First-principles data

r2SCAN predicts that AuCa6Pt in Amm2 has a zz component of the Pt electric-field-gradient tensor in its principal axis system of 8.12 ×10²¹ V/m², a Pt quadrupolar asymmetry parameter ηQ of 0.07, a zz component of the Au electric-field-gradient tensor in its principal axis system of 10.5 ×10²¹ V/m², an Au quadrupolar asymmetry parameter ηQ of 0.01, an unsigned quadrupole coupling constant (QCC) of Au of 139 MHz and a frequency of the uppermost Au NQR line of 69.4 MHz.

r2SCAN gives AuBa2Pt3Zn4 in P-4m2 a zz component of the Au electric-field-gradient tensor in its principal axis system of 28.6 ×10²¹ V/m² and an Au quadrupolar asymmetry parameter ηQ of 0.00.

r2SCAN gives GePt in C2/m a zz component of the Pt electric-field-gradient tensor in its principal axis system of 22.0 ×10²¹ V/m² and a Pt quadrupolar asymmetry parameter ηQ of 0.10.

r2SCAN gives Co14FeIr in Amm2 a zz component of the Ir electric-field-gradient tensor in its principal axis system of 5.59 ×10²¹ V/m², an Ir quadrupolar asymmetry parameter ηQ of 0.58, an unsigned quadrupole coupling constant (QCC) of Ir of 110 MHz and a frequency of the uppermost Ir NQR line of 58.1 MHz.

r2SCAN+rVV10 predicts that Hg(ClO3)(OH) in Pbcm has a zz component of the Hg electric-field-gradient tensor in its principal axis system of -51.3 ×10²¹ V/m², a Hg quadrupolar asymmetry parameter ηQ of 0.21, an unsigned quadrupole coupling constant (QCC) of Hg of 480 MHz and a frequency of the uppermost Hg NQR line of 242 MHz.

r2SCAN+rVV10 predicts that AgHgI4Li in I-4 has a zz component of the Ag electric-field-gradient tensor in its principal axis system of 0.32 ×10²¹ V/m², a zz component of the Hg electric-field-gradient tensor in its principal axis system of -0.44 ×10²¹ V/m², a Hg quadrupolar asymmetry parameter ηQ of 0.00 and an unsigned quadrupole coupling constant (QCC) of Hg of 4.07 MHz.

r2SCAN gives HfV2Pd9 in P4/mmm a zz component of the V electric-field-gradient tensor in its principal axis system of -0.28 ×10²¹ V/m² and a V quadrupolar asymmetry parameter ηQ of 0.00.

r2SCAN predicts that LaPtZr in P4/nmm has a zz component of the Pt electric-field-gradient tensor in its principal axis system of 2.13 ×10²¹ V/m² and a Pt quadrupolar asymmetry parameter ηQ of 0.00.

r2SCAN+rVV10 predicts that Ag2HgSiTe4 in I-42m has a zz component of the Hg electric-field-gradient tensor in its principal axis system of 12.0 ×10²¹ V/m², a Hg quadrupolar asymmetry parameter ηQ of 0.00, an unsigned quadrupole coupling constant (QCC) of Hg of 112 MHz and a frequency of the uppermost Hg NQR line of 56.0 MHz.

r2SCAN gives GaLaPtZn2 in Imm2 a zz component of the Pt electric-field-gradient tensor in its principal axis system of 7.94 ×10²¹ V/m² and a Pt quadrupolar asymmetry parameter ηQ of 0.67.

r2SCAN gives BaIrIn3 in I4mm a zz component of the Ir electric-field-gradient tensor in its principal axis system of 2.76 ×10²¹ V/m² and an Ir quadrupolar asymmetry parameter ηQ of 0.00.

r2SCAN predicts that B2GdOs in Pnma has a zz component of the Os electric-field-gradient tensor in its principal axis system of 19.0 ×10²¹ V/m² and an Os quadrupolar asymmetry parameter ηQ of 0.66.